Computed values

With HSE06, we obtain for ordered Zn0.5Cd0.5Ga2O4 (C2/m) (shear strain of +2.4% between the [001] and [010] directions) a calculated smallest direct gap of 2.701 eV. Calculations on ScCl3 (Pm-3m) with HSE06 yield a calculated smallest direct gap of 4.629 eV. Calculations on SnSrNa2Br6 (R3) (at the lattice parameters of Na2CaSnBr6) with HLE17 yield a calculated smallest direct gap of 4.234 eV. Calculations on γ-P3N5 with GLLB-SC yield a calculated smallest direct gap of 5.586 eV.